Simulation summary

DFT (LDA) gives MgH2 (space group Pnma) (remark: doubtful: it includes the strain energy of another functional's geometry) an energy relative to the rutile structure of 48.09 meV/atom.
MACE-MPA-0 (machine-learned potential) gives TiO2 (space group Pnma) (remark: doubtful) an energy relative to the rutile structure of -34.70 meV/atom.